Simulation summary

corundum-type gallium sesquioxide, Sc incorporated on the Ga sublattice by HSE06 -> d_min(Sc–O), q = 0 2.00 Å, displacement of Sc from the lattice site in charge state 0 0.04 Å